{"compound": "amorphous SiO2 surface with an OH density of 4.1 nm⁻²", "system": "reaction WF6 → WF5* + F* at a full inhibitor layer of acetic acid (bound by AcOH + OH* → C2H3O2* + H2O; 3.4 per nm²), less one molecule per cell,, 10 Pa gas pressure, 1.45 nm² cell", "method": "transition-state theory on ωB97M-V//r2SCAN+rVV10", "remark": "not checked against measurements; one patch of a glass that a learned potential made; the product can fall back, so it assumes a further step that takes 1 s; the slab has a lower form; with estimated vibrations", "common logarithm of the net per-site reaction rate in s⁻¹ at 250 °C, competition from other reactions ignored": -12.5, "common logarithm of the net per-site reaction rate in s⁻¹ at 400 °C, competition from other reactions ignored": -12.9, "common logarithm of the net per-site reaction rate in s⁻¹ at 550 °C, competition from other reactions ignored": -13.1}
{"compound": "amorphous InGaZnO4", "system": "O atom (neighbours Ga at 1.89 Å (which has 4 O), Ga at 1.91 Å (4 O), Zn at 2.08 Å (4 O), Zn at 2.14 Å (4 O); 2.8 Å from the defect) at an O vacancy (charge 0; the missing O was bonded to 2 Ga and 1 Zn; nearest metals Ga at 1.3 Å, Zn at 1.9 Å, Ga at 2.5 Å, Ga at 3.1 Å and Zn at 3.4 Å)", "method": "LAK on r2SCAN geometries", "remark": "such values missed their lab check; a learned potential made the glass", "C_Q(¹⁷O) [MHz]": 3.90, "ηQ": 0.45}
{"compound": "free-standing HfO2 slab (parent phase: monoclinic P21/c, orientation: (111), cation layers: 5)", "system": "HCl adsorbed on both faces, 3 per 49 Å² on each", "method": "LDA on r2SCAN+rVV10 geometries", "remark": "not checked against measurements; sensitive to the arrangement of H", "magnitude of the vacuum potential step across the slab [eV]": 0.02}
{"compound": "adsorbed H2O on Ru(10-15)", "method": "detailed balance with unit sticking on rev-vdW-DF2", "remark": "this method missed its lab check on binding energies", "log10 k_des(200 °C) in s⁻¹": 6.6, "log10 k_des(300 °C) in s⁻¹": 8.0, "log10 k_des(400 °C) in s⁻¹": 9.0}
{"compound": "otherwise hydrogen-covered silicon (110) face", "system": "band of the antisymmetric stretch of H bonded to two Si (one mode per cell) at the reacting site after the step SiH2Cl* → SiH* + HCl(g) (at two bonded surface atoms (Ge-SiH2Cl and Ge-H)), cell area 1.3 nm²", "method": "DFT (PBEsol)", "remark": "the product may have lower forms", "wave number (harmonic) [1/cm]": 1587}